Computed values

crystal	symmetry	system	method	remark	result
polar orthorhombic (Pca21) ZrO2 with Te on 12.5% of the cation sites	-	stress-free, one quasi-random Zr28Te4O64 cell, uniform polarization reversal with the polar and spacer layers swapping roles	r2SCAN+rVV10	-	transition-state volume per cation 35.06 Å3; calculated energy gap (at the transition state) 3.2 eV
a-In–Ga–Zn–O with cation ratio In:Ga:Zn = 4:1:1	-	O atom (bonded to 3 In; to 4 In without the defect; 3.33 Å from the defect) at an O vacancy holding one H (charge +1; as H on metal; the missing O was bonded to 4 In; nearest metals In at 2.0 Å, In at 2.3 Å, In at 2.6 Å, In at 2.6 Å and In at 3.5 Å)	LAK on r2SCAN geometries	such values missed their lab check; a learned potential made the glass	¹⁷O quadrupole coupling constant (C_Q) -1.48 MHz
Si2N2O	Cmc21	vacancy of Si, net spin 0 μB at charge -2 and 1 μB at charge -3, in a metastable form at charge -2	HISS	a lower electronic state was found; other motions may carry the capture; the carrier changes its orbital on the way; one vibration describes it poorly; such barriers missed their lab check, and real ones can be far lower	Marcus-theory energy barrier to hole capture, initial charge -3 0.03 eV
loss of one H atom from adsorbed AlH<sub>3</sub>I to the surface, forming AlH<sub>2</sub>I* and H*, on Al-terminated Al<sub>3</sub>Ta(110)	-	-	harmonic transition-state theory on rev-vdW-DF2	this method missed its lab check on barriers	log10 of the forward rate coefficient in s⁻¹ at 200 °C 11.0; log10 of the forward rate coefficient in s⁻¹ at 300 °C 11.4; log10 of the forward rate coefficient in s⁻¹ at 400 °C 11.7; lg(k<sub>rev</sub>/s⁻¹) at 300 °C, site-normalised, unit coverages 12.7
fluorine-passivated α-Al<sub>2</sub>O<sub>3</sub>(0001) with 15.3 fluorine atoms per nm²	-	reaction Al* + 3 F* + SiI4(g) → Al vacancy + AlF2I(g) + SiFI3(g) at a top Al atom (originally bonded to 3 O and 3 F), 1.37 nm² cell	rev-vdW-DF2//r2SCAN+rVV10	r2SCAN+rVV10 missed its lab check on which materials etch	overall reaction energy, normalized per atom removed 3.85 eV
scandium trialuminide (Al<sub>3</sub>Sc)	Pm-3m	molybdenum on the scandium sublattice at an SISF on (111), with a shift of 1/3[-1-12]	RPBE on r2SCAN geometries	not checked against measurements	segregation energy at the site closest to the fault plane (negative = bound) -0.200 eV
Cl-terminated Ge(001)-(2×1)	-	neutral Sn atom on Ge's site, 1.28 nm² cell	r2SCAN+rVV10	-	mean bond distance from Sn in the top atomic layer to neighbouring host atoms 2.64 angstrom; average tin–host bond length (tin in the second atomic layer) 2.61 angstrom; mean length of the Sn atom's bonds to the host (in the third atomic layer (between the dimer rows)) 2.60 Å; mean length of the Sn atom's bonds to the host (in the third atomic layer (under a dimer row)) 2.59 Å; mean length of the Sn atom's bonds to the host (in the fourth atomic layer (between the dimer rows)) 2.60 Å; mean length of the Sn atom's bonds to the host (in the fourth atomic layer (under a dimer row)) 2.57 Å
the reaction Mo(PhEt)2* → Mo(cyclo[C(CHCH3)CHCHCHCHCH])(PhEt)* + H* on Mo(321)	-	PhEt: ethylbenzene	harmonic transition-state theory on r2SCAN+rVV10//rev-vdW-DF2	the same calculation in rev-vdW-DF2 missed its lab check on barriers	log10 of the forward rate coefficient in s⁻¹ at 200 °C 9.2; log10 of the forward rate coefficient in s⁻¹ at 300 °C 9.8; log10 of the forward rate coefficient in s⁻¹ at 400 °C 10.2; log10 of the reactive sticking probability at 300 °C 0.0
monoclinic HfO2	P21/c	S on O's site next to Si on Hf's site, charge 0, at a 4-fold site of O, C1 symmetry, local vibrational mode: the only one, mainly a stretch of O-Si	PBEsol at r2SCAN's lattice	its lab check passed, but had no case like this; may lie within the host's longitudinal optical band	harm. freq. 822 cm-1
gaseous [AlH2(OiPr)]2	-	-	PBE0-D3(BJ)	-	electric dipole moment 0.02 D; HOMO energy level -7.42 eV; calculated HOMO-LUMO separation 7.14 eV; zero-point vibrational energy 597.5 kJ/mol; S°_298 489 J/(mol K); harmonic frequency of the mode with the highest IR intensity 727 cm-1
a-In–Ga–Zn–O with cation ratio In:Ga:Zn = 2:1:2	-	O atom (of a hydroxyl; neighbours Zn at 2.11 Å (which has 4 O), In at 2.28 Å (5 O), In at 2.48 Å (5 O); H at 0.982 Å; 0.98 Å from the defect) at interstitial H (charge +1; as a hydroxyl; nearest metals In at 2.5 Å, Zn at 2.7 Å, In at 2.8 Å, Ga at 2.9 Å and In at 3.1 Å), 1 eV broadening, energy scale calibrated to ZnO's measured peak	LAK with a full core hole on r2SCAN geometries	such values missed their lab check; a learned potential made the glass	O K-edge XANES onset energy at σ = 0.25 Mb 532.65 eV; center of mass of the O K-edge XAS spectrum between 528 and 548 eV 539.16 eV; oxygen K-edge absorption peak energy (1st of 5 peaks) 534.1 eV; energy of the 2nd of 5 maxima in the oxygen K-edge X-ray absorption spectrum 537.2 eV; hν at O K-edge XAS peak 3 of 5 539.7 eV; X-ray absorption peak energy E<sub>p</sub> (O K edge, 4th of 5 peaks) 544.4 eV
α-quartz germanium dioxide	-	Vac<sub>Ge</sub>, charge -3, spin 1/2, about C1 symmetry, nucleus: Ge with 4 O at 1.73 to 1.74 Å, 4.46 Å from the atom with the most spin	r2SCAN on HSE06 geometries	this charge is never the stable one	⁷³Ge NQCC (eQV_zz/h) 6.52 MHz; net unpaired spin inside the atomic Voronoi polyhedron -0.001 electrons
an N vacancy near the interface of Si3N4 on the polar faces of Al0.25Ga0.75N	-	3.3 Å into the Al0.25Ga0.75N from interface 2, the N face, (000-1), of Al0.25Ga0.75N against Si3N4, at a site bonded to 1 Al + 3 Ga	HSE06	one site in one model; this method missed its lab check; includes rebonding	ΔQ (+1/-1) 8.6 amu^½ Å
gas-phase DEA reaction H<sub>2</sub>SO<sub>4</sub> + e⁻ → HOSO<sub>3</sub>⁻ + H	-	parent molecule: sulfuric acid	ωB97M-V//ωB97X-D3(BJ)	not checked against measurements	minimum energy thermochemically required for the reaction at 0 K -0.08 eV
Ce-substituted Hf<sub>0.5</sub>Zr<sub>0.5</sub>O<sub>2</sub> (monoclinic, P21/c) with a Ce cation fraction of 6.25%	-	stress-free, one quasi-random Hf15Zr15Ce2O64 cell	HSE06 on r2SCAN+rVV10 geometries	not checked against measurements	energy referenced to the polar Pca21 structure -52.7 meV per formula unit
the gas-phase dissociative electron attachment e⁻ + WOCl4(SMe2) → WOCl4⁻ + Me2S	-	-	B2GP-PLYP-D3(BJ)//ωB97X-D3(BJ)	not checked against measurements	minimum energy thermochemically required for the reaction at 0 K -2.63 eV